{"compound": "(010) Fe5Si surface", "space_group": "#65", "system": "5.9 Å thin film", "method": "HSEsol", "calculated VBM–CBM gap [eV]": 0.00}
{"compound": "Hf2ZnIn", "system": "(110)-oriented film, ~8 Å thick, outermost In replaced by Al", "method": "hybrid DFT (HSE06)", "calculated VBM–CBM gap [eV]": 0.00}
{"compound": "(100) Cs2MoOBr5 surface", "space_group": "#107", "system": "3.7 Å thin film", "method": "HISS", "calculated VBM–CBM gap [eV]": 3.49}
{"compound": "(100) YbAg2Si2 surface", "space_group": "#139", "system": "8.3 Å thin film", "method": "hybrid DFT (HSE06)", "calculated VBM–CBM gap [eV]": 0.00}
{"compound": "CdSe (cadmium selenide)", "space_group": "#59", "method": "HISS", "calculated VBM–CBM gap [eV]": 1.93, "expt.": "CdSe (phase not stated): band gap = 1.7 eV (n-type electrode)"}
{"compound": "Li2PbO3 (lithium metaplumbate)", "system": "(010)-oriented film, ~14 Å thick, outermost Pb replaced by Sn", "method": "hybrid DFT (HSE06)", "calculated VBM–CBM gap [eV]": 2.38}
{"compound": "VW3Co4Ge4", "space_group": "Pm", "method": "hybrid DFT (HSE06)", "calculated VBM–CBM gap [eV]": 0.00}
{"compound": "(101) V6Ga2C surface", "space_group": "#139", "system": "13.2 Å thin film", "method": "PBEsol+DMFT", "calculated VBM–CBM gap [eV]": 0.00}
{"compound": "Sn2S3Se", "space_group": "#8", "system": "two-dimensional structure, layer count 2", "method": "HSE06@PBE", "calculated VBM–CBM gap [eV]": 1.75}
{"compound": "Cu2ZnSiO4", "space_group": "C2/m", "system": "(010) surface, 7.0 Å film", "method": "HSE12", "calculated VBM–CBM gap [eV]": 2.76}
{"compound": "(010) Cs2SiH2F4 surface", "space_group": "#12", "system": "8.8 Å thin film", "method": "N12-SX", "calculated VBM–CBM gap [eV]": 4.97}
{"compound": "(100) LaGa3Al surface", "space_group": "#107", "system": "11.2 Å thin film", "method": "hybrid DFT (HSE06)", "calculated VBM–CBM gap [eV]": 0.00}